Calculated properties

We ran rev-vdW-DF2 on an ordered monolayer of the phosphonic acid C8H19O3P (R-PO(OH)2 → RPO3H* + H*, R = octyl, H* on a surface anion) on TiO$_2$(101) (anatase, clean surface) (1-molecule cell, 2.58 molecules/nm²) and found that its number of gauche bonds in the tails is 0 per cell, its mean number of bonds to the surface is 2 per molecule and its mean bond length from the molecule's O to the surface's Ti is 2.04 Å.